First-principles data

| Formula | Symmetry | Theory | Result |
|---|---|---|---|
| Na₂AgYF₆ (sodium silver yttrium fluoride) | P2₁/c, #14 | DFT (r2SCAN) | Vzz(Y) -5.34 ×10²¹ V/m²; electric field gradient asymmetry η at the yttrium nucleus 0.93 |
| AgCrPuO₆ (silver chromium plutonium oxide) | P3̄1c, #163 | DFT (r2SCAN) | magnetization 0.31 T; degree of spin polarisation at the Fermi energy 100 % |
| CuPt-ordered GaAlAs₂ | - | DFT (r2SCAN) | electron DOS mass mde 0.097 m_0; Nc at 300 K 7.6e+17 per cm³; energy of the next conduction band above the lowest one 1.07 eV; hole effective mass 0.44 m_0; m*_DOS,h 1.3 m_0; effective density of states in the valence band at 300 K 3.9e+19 per cm³ |
| intermetallic CrFe₃Ir₁₂ | P4/mmm, #123 | DFT (r2SCAN) | logarithmic volume derivative of the magnetic moment 1.31; bulk modulus of elasticity 305 GPa |
| intermetallic Hf₂AgZn₃ | Fmmm, #69 | DFT (r2SCAN) | plasma frequency 4.69 eV; Fermi velocity vF (rms) 4.57 ×10⁵ m/s; ρ0λ product 10.9 ×10⁻¹⁶ Ω m²; plasma frequency along the direction where it is lowest 3.25 eV; maximum Drude plasma frequency 6.53 eV; ρλ product along the best axis 5.90 ×10⁻¹⁶ Ω m² |
| RbNpS₂ (rubidium neptunium sulfide) | P6₃/mmc, #194 | r2SCAN+rVV10 | total magnetic moment per atom 1.00 μB/atom |
| LaCoRuB₂ (lanthanum cobalt ruthenium boride) | I4̄m2, #119 | DFT (r2SCAN) | ρλ along the worst axis 31.1 ×10⁻¹⁶ Ω m² |
| intermetallic LaNi₃PdGa | P2/m, #10 | DFT (r2SCAN) | L* value 82; CIELAB a* 1; CIE 1976 b* coordinate 4; chroma C* 4 |